Q: What does r2SCAN+SOC give for the (110) surface of Ti3TaIn2 (space group P4/mmm) (9.3 Å film)?
A: The DOS near EF (about ±0.2 eV) is 1.321 states/eV per atom.

Q: What does DFT-r2SCAN give for a Sn_Zn center (14-fold site) in NbCu2Zn3 (space group P4/mmm, no. 123) (1 in 12)?
A: The length of lattice vector a is 2.907 Å, the lattice parameter c is 9.891 Å, the ⟨d⟩ from the doped site to its 14 NNs is 2.783 Å and the change in cell volume per atom is 2.676 %.

Q: What does r2SCAN+D3(BJ)-ATM give for an atomically thin sheet of Nb2WMo2S10 (space group Cm, no. 8) (2 layers)?
A: The work function Φ is 6.07 eV.

Task: estimate the DFT-PBEsol result for a neutral Ga_Y center in YScGa (space group P4/nmm, no. 129) (24-atom cell).
Answer: DOS near EF (about ±0.4 eV) 1.118 states/eV per atom

Task: estimate the MACE-MPA-0 (machine-learned potential) result for a (110) slab of Ge2C (space group I4_1/amd, no. 141) (7.4 Å film).
Answer: surface energy σ 1.35 J/m²

Q: What does DFT-r2SCAN give for a Sr_Ba center in Ba2ZrFeO6 (space group Fm-3m, no. 225) (1 in 6)?
A: The DOS near EF (about ±0.4 eV) is 0.180 states/eV per atom, the spin polarization around the Fermi energy is 76.83 %, the net spin magnetization integrated over the cell is 12 μB and the maximum spin magnetic moment on a single atom is 3.434 μB.

Q: What does PBEsol+U give for Ni substituting for Sc in wolframite-type ScNbO4 (space group P2/c) (1 in 4)?
A: The net spin magnetization integrated over the cell is 3 μB and the maximum spin magnetic moment on a single atom is 2.015 μB.

Q: What does HISS give for Sn2GeS2Se4 (space group C2/m, no. 12)?
A: The computed bandgap is 1.34 eV.

Task: estimate the MS0 result for Rh7In (space group Fm-3m).
Answer: DOS near EF (about ±0.4 eV) 0.946 states/eV per atom

Q: What does DFT-PBEsol give for a (100) slab of LiO3 (space group Imm2, no. 44) (6.8 Å film)?
A: The work function Φ is 4.98 eV.

Task: estimate the PET-OMat-S+D3(BJ) (machine-learned potential) result for Hf2Pt2InSb (space group I-42d, no. 122).
Answer: polycrystalline shear modulus in the Voigt-Reuss-Hill approximation 67.92 GPa, E_VRH 176.8 GPa, c11 227.4 GPa, c12 111.0 GPa, c13 109.3 GPa and c33 222.6 GPa

Q: What does rVV10 give for CdSbO2F (space group P2_1/m, no. 11)?
A: The average volume per atom is 16.0 Å³/atom.